Simulation summary

compound  symmetry  method  bulk modulus [GPa]
monoclinic Ti23RhO48  Cm, no. 8  r2SCAN+U  197
monoclinic Sn2TlNaK2O6  Cm, no. 8  r2SCAN  67
monoclinic KGe3P3  C2/m, no. 12  r2SCAN+rVV10  33
orthorhombic Zn7Mg3Li10N10  C222, no. 21  r2SCAN  121
triclinic Zn7Cd3Cl16  P-1, no. 2  r2SCAN+rVV10  19
cubic Ni5Ta  F-43m, no. 216  r2SCAN  244
orthorhombic Fe23B6  Cmmm, no. 65  r2SCAN  197
triclinic Zn2Ge3Ta2O13  P-1, no. 2  r2SCAN  190
Hf4Zr4TlSi8Sb4Te4  Cmmm  r2SCAN+rVV10  62
tetragonal Ni4MgAs2  P42/mnm, no. 136  r2SCAN  150
LiBaPd  Pnma  r2SCAN  28
ZrSi2  Cmcm  r2SCAN  130
cubic Hf2CoN4  Fd-3m, no. 227  r2SCAN  205
hexagonal Ba2KPCl2  P63/mmc, no. 194  r2SCAN+rVV10  27
orthorhombic Al4Co  Cmmm, no. 65  r2SCAN  118
triclinic Co2Cu12Te13  P1, no. 1  r2SCAN  17
tetragonal Ir4Cu4BiBa7O24  P42, no. 77  r2SCAN+U  114
orthorhombic Ga2Mn5B2  Cmce, no. 64  r2SCAN  124
Ba6Ti4Nb4O19  Cm  r2SCAN  133
cubic CdNi4La  F-43m, no. 216  r2SCAN  128
tetragonal HgNa14  P42/mnm, no. 136  r2SCAN  8
tetragonal Sc3CaSiAs  P4/nmm, no. 129  r2SCAN  69
hexagonal CuBa  P63/mmc, no. 194  PBEsol  19
tetragonal BeZn2HgTe4  P-42m, no. 111  r2SCAN+rVV10  52